| formula | symmetry | functional | result | lab value |
|---|---|---|---|---|
| V2Cs2HBr5 | Ama2 | r2SCAN+U | max. atomic moment 1.95 μB; J_s 0.00 T; energy gain of the FM state over the most stable alternative spin configuration -121 meV per magnetic atom | - |
| AlCr4B4 | Immm | DFT (PBE) | mean atomic volume 9.0 Å3/atom | - |
| Sr(OH)Cl | P63mc | r2SCAN+rVV10 | calculated energy gap 5.37 eV | - |
| CaSrGe | Pnma | DFT (r2SCAN) | E_f -0.73 eV per atom | - |
| GdFeO3-type TiYO3 | - | r2SCAN+rVV10 | calculated minimum direct energy gap 0.28 eV | band gap 1.0 eV (orthorhombic perovskite, Mott gap) |
| elpasolite-type AlNaRb2F6 | - | hybrid DFT (HSE06) | calculated energy gap 9.63 eV | - |
| ReLiF5 | P-1 | DFT (r2SCAN) | net magnetic moment μ 0.00 μB/atom | - |
| Zr4IrBi2 | I4/mcm | DFT (r2SCAN) | mean atomic volume 24.1 Å3/atom | - |
| Rb2VO8P2 | Pnma | DFT (r2SCAN) | largest hopping integral in the frontier d bands 0.016 eV; variation in orbital energy among the frontier d orbitals 0.00 eV; frontier d bandwidth W_d 0.14 eV; dimension of the network formed by the dominant hoppings t_ij 2 | - |
| TiOCl (titanium(III) oxychloride) | Pmmn | r2SCAN linear response, Monte Carlo | antiferromagnetic ordering temperature T_N from linear-response exchange parameters 29 K | - |
| YCrO4 | I41/a | r2SCAN+U | E_f -2.78 eV per atom | - |
| WScO4 | C2/m | DFT (r2SCAN) | E_f -2.90 eV per atom | - |
| Al2Ru3Ce | P-3m1 | DFT (r2SCAN) | calculated density 8.90 g/cm^3; signed distance to the hull of all other phases (positive above) 53 meV per atom; cohesive energy E_c 5.56 eV per atom; total density of states (TDOS) at E_F 0.53 per eV per atom | - |
| Sn2AcBr7 | Pmn21 | r2SCAN+rVV10 | calculated density 5.18 g/cm^3; signed distance to the hull of all other phases (positive above) 35 meV per atom; cohesive energy E_c 3.54 eV per atom | - |
| Ag3SCl | R3 | DFT (r2SCAN) | E_f -0.32 eV per atom | - |
| Sc2CuKSe4 | Cmcm | r2SCAN+rVV10 | net magnetic moment μ 0.00 μB/atom | - |
| Tc2ZnS4 | I-4m2 | DFT (r2SCAN) | calculated density 5.24 g/cm^3; signed distance to the hull of all other phases (positive above) 142 meV per atom; cohesive energy E_c 4.30 eV per atom | - |
| SnCdK2Te4 | I-42m | DFT (r2SCAN) | K_0 18 GPa | - |
| Rb2AuF4 | P21/c | DFT (PBE) | max. atomic moment 0.52 μB; J_s 0.07 T; energy gain of the FM state over the most stable alternative spin configuration 0.0 meV per magnetic atom | - |
| BaAlSiN3 | Cc | DFT (r2SCAN) | modulus of rigidity (G) 113 GPa; Young modulus 276 GPa | - |
| KRh2Te2 | I4/mmm | DFT (r2SCAN) | calculated density 6.58 g/cm^3; cohesive energy E_c 3.78 eV per atom; total density of states (TDOS) at E_F 0.75 per eV per atom | - |
| rhombohedral AlBiO3 | - | DFT (r2SCAN) | E_f -2.27 eV per atom | - |
| SnTi7H2 | Fm-3m | DFT (r2SCAN) | mean atomic volume 14.2 Å3/atom | - |
| BaPtTeO6 | P312 | DFT (r2SCAN) | E_f -1.56 eV per atom | - |